Simulation summary

formula; space group; case; theory; remark; result
amorphous InGaZnO4 generated with a cooling rate of 270 K/ps; -; "In atom (bonded to 6 O; 3.68 Å from the defect) at an O vacancy holding one H (charge -1; as H on metal; the missing O was bonded to 1 In, 1 Ga and 2 Zn; nearest metals Zn at 1.7 Å, Zn at 1.8 Å, Ga at 1.8 Å, In at 2.6 Å and Zn at 3.3 Å)"; HSE06 on r2SCAN geometries; "such values missed their lab check, which had only other elements; a learned potential made the glass; it may ionize in a larger cell; metals trap two of the electrons, and in HSE06 such forms are almost never as stable as charge +1"; quadrupole coupling C_Q of ¹¹⁵In -132 MHz
Si; -; vanadium interstitial defect, charge +2, spin 3/2, about Td symmetry, nucleus: Si with 4 Si at 2.35 to 2.36 Å, 4.53 Å from the atom with the most spin, mean of 12 alike; DD-PBE0 on HSE06 geometries; the isotropic part lacks core polarization; "isotropic ²⁹Si hyperfine coupling a -0.39 MHz; axial ²⁹Si hyperfine coupling b (A∥ = a + 2b) 0.14 MHz"
clean w-ZnO(10-10); -; ligand transfer O* + Htfac → O-H* + tfac* (tfac = trifluoroacetylacetonate), which hands tfac to a top Zn atom (originally bonded to 3 O), lateral cell area of 1.34 nm²; r2SCAN+rVV10; "not checked against measurements; a higher saddle may lie on the way; a lower path may exist; the saddle covers only a later part of the step; the saddle covers only part of the step; the saddle may be that of another motion"; reverse barrier 0.36 eV
Al(C2H5)Cl2* on Al/Rh-terminated RhAl(110); -; -; optB88-vdW//rev-vdW-DF2; the same calculation in rev-vdW-DF2 missed its lab check on binding energies; "harmonic free energy of adsorption at 10 Pa (200 °C) -0.61 eV; harmonic free energy of adsorption at 10 Pa (300 °C) -0.35 eV; harmonic free energy of adsorption at 10 Pa (400 °C) -0.09 eV"
gas-phase reaction Al(C2H5)I2 → AlI2 + C2H5; -; -; ωB97M-V//PBE0-D3(BJ); not checked against measurements; reaction enthalpy at 298 K 317.4 kJ/mol
Zr2Al3; Fdd2; -; rev-vdW-DF2; not checked against measurements; "harmonic free energy of formation at 200 °C -0.495 eV/atom; harmonic free energy of formation at 300 °C -0.489 eV/atom; harmonic free energy of formation at 400 °C -0.483 eV/atom"
hydroxylated monoclinic HfO2(-111) surface (2.3 terminal OH/nm², 2.3 bridging OH/nm²); -; "O atom (in C9H17HfN2O3; bonded to O and C) of the adsorbed product of the step O-Hf(C5H5)(NMe2)2* + O3 → O-Hf(C5H5)(NMe2)(NMeCH2-OOOH)* (earlier: HfCp(NMe2)3 binds at O-H and loses NMe2 as HNMe2), adsorbate coverage of 0.76 per nm²"; r2SCAN+rVV10; the product may have lower forms; "bond length O-O 1.40 Å; bond length O-C 1.46 Å; height above the adsorbate-free surface's top heavy atom 1.6 Å"
the gas-phase reaction SnCl2(OH)2 → SnCl2(OH) + OH; -; -; a collision-limit estimate on ωB97M-V//PBE0-D3(BJ); not checked against measurements; "log10 of an upper bound on the high-pressure rate constant in s⁻¹ (200 °C) -21.3; log10 of an upper bound on the high-pressure rate constant in s⁻¹ (300 °C) -14.4; log10 of an upper bound on the high-pressure rate constant in s⁻¹ (400 °C) -9.6"